Simulation summary

r2SCAN gives interstitial O near the interface of amorphous SiO2 on amorphous InGaZnO4 (4.7 Å into the amorphous InGaZnO4 from interface 1, bonded to 1 In + 1 O + 1 Zn at charge +2, bonded to 1 Ga + 1 In + 1 Zn at charge -2) (remark: one site in one model; a metastable level in HSE06; the glass itself may hold the carrier; not converged with the cell's size; the same calculation in HSE06 missed its lab check) an E(0/-1) − E_V, with E_V of amorphous InGaZnO4 of 1.28 eV and an E(-1/-2) − E_V, with E_V of amorphous InGaZnO4 of 0.55 eV.
HISS predicts that an O vacancy with 2 N in place of 2 O beside it near the interface of amorphous Al2O3 on amorphous InGaZnO4 (5.1 Å into the amorphous Al2O3 from interface 1) (remark: one site in one model; a metastable level in HSE06; the defect moves or rebonds away from this site; includes a wider rearrangement of the stack; an unsure charge correction; the same calculation in HSE06 missed its lab check) has an E(+5/+4) − E_V, with E_V of amorphous InGaZnO4 of 3.20 eV.